Calculated properties

Within r2SCAN, TmPS (No. 62) (temp. 300 K) is found to have a median velocity of phonons carrying heat along the worst-conducting direction of 1.8 km/s and a median τ of heat-carrying phonons along the direction of lowest κ of 20 ps.
Within r2SCAN, Ge3O4 (No. 135) (temp. 600 K) is found to have a median velocity of phonons carrying heat along the worst-conducting direction of 2.4 km/s and a median τ of heat-carrying phonons along the direction of lowest κ of 11 ps.
Within r2SCAN, rubidium chromium selenide (RbCrSe2) (No. 160) (temp. 300 K) is found to have a median vg of heat-carrying phonons along the κ_max direction of 1.6 km/s and a median phonon lifetime (heat-carrying modes, κ_max direction) of 7.7 ps.
Within r2SCAN+rVV10, manganese aluminum telluride (Mn3AlTe6) (No. 6) (temp. 300 K) is found to have a median velocity of phonons carrying heat along the worst-conducting direction of 1.0 km/s and a median τ of heat-carrying phonons along the direction of lowest κ of 23 ps.
Within r2SCAN, BaBiBO4 (P21/m) (at 600 K) is found to have a median vg of heat-carrying phonons along the κ_max direction of 1.7 km/s and a median phonon lifetime (heat-carrying modes, κ_max direction) of 2.4 ps.
Within r2SCAN+rVV10, tin vanadium sulfide (SnVS3) (No. 62) (temp. 300 K) is found to have a median vg of heat-carrying phonons along the κ_max direction of 1.6 km/s and a median phonon lifetime (heat-carrying modes, κ_max direction) of 4.1 ps.
Within r2SCAN+rVV10, K2SiAs2 (No. 72) (temp. 300 K) is found to have a median vg of heat-carrying phonons along the κ_max direction of 2.3 km/s and a median phonon lifetime (heat-carrying modes, κ_max direction) of 5.5 ps.
Al4P6S18 (No. 5) (temp. 600 K) was studied in r2SCAN+rVV10, where its median vg of heat-carrying phonons along the κ_max direction equals 3.6 km/s and its median phonon lifetime (heat-carrying modes, κ_max direction) equals 8.7 ps.
ZrTeO5 (No. 15) (temp. 600 K) was studied in r2SCAN, where its median vg of heat-carrying phonons along the κ_max direction equals 5.2 km/s and its median phonon lifetime (heat-carrying modes, κ_max direction) equals 2.8 ps.
potassium palladium oxide (KPd2O3) (No. 166) (temp. 300 K) was studied in r2SCAN, where its median velocity of phonons carrying heat along the worst-conducting direction equals 1.9 km/s and its median τ of heat-carrying phonons along the direction of lowest κ equals 17 ps.
Al2Ga2GeO8 (No. 12) (temp. 300 K) was studied in r2SCAN, where its median velocity of phonons carrying heat along the worst-conducting direction equals 3.2 km/s and its median τ of heat-carrying phonons along the direction of lowest κ equals 30 ps.
Within r2SCAN, Cs2LiPO4 (Cmc21) (at 300 K) is found to have a median velocity of phonons carrying heat along the worst-conducting direction of 1.4 km/s and a median τ of heat-carrying phonons along the direction of lowest κ of 9.1 ps.